We ran PBEsol+DMFT on Al3Ni2Ta in No. 123 and found that its largest long-lived d-shell local moment in the paramagnetic state is 0.041 Bohr magnetons, its maximum short-time (τ = 0) d-shell moment is 0.924 Bohr magnetons and its effective mass enhancement is 1.097.
We ran r2SCAN on Fe13Ga2In in No. 38 and found that its ΔHf is -0.01 eV atom⁻¹.
When a (11-20) slab of AlBN2 in No. 160 (8.5 Å thick) is calculated with LAK, the calculated Eg^dir is 3.004 eV.
We ran PET-OMAD-S (machine-learned potential) on Au2Rh2Y3Zn in No. 40 and found that its atomic volume is 19.9 Å³/atom.